Crystal & Symmetry & System & Theory & Remark & Result \\
\hline
brownmillerite-type Sr$_2$In$_2$O$_5$ & - & - & r2SCAN & - & rms displacement at 298 K (Sr, a) 0.082 Å; rms displacement at 298 K (Sr, b) 0.087 Å; rms displacement at 298 K (Sr, c) 0.098 Å; rms displacement at 298 K (In, a) 0.078 Å; rms displacement at 298 K (In, b) 0.072 Å; rms displacement at 298 K (In, c) 0.075 Å \\
La2CuZnAs2O2 & P-4m2 & at 600 K & r2SCAN & metallic, and in good metals electrons carry most of the heat; the lattice part leaves out scattering by electrons, so may be too high & lattice thermal conductivity within one 100 nm grain (a) 2.6 W/(m K); lattice thermal conductivity within one 100 nm grain (b) 2.6 W/(m K); lattice thermal conductivity within one 100 nm grain (c) 0.63 W/(m K) \\